Simulation summary

Ga2CuIr2FeTi2 (space group P-4m2) was studied in MACE-MPA-0 (machine-learned potential), where its K0 equals 203 GPa.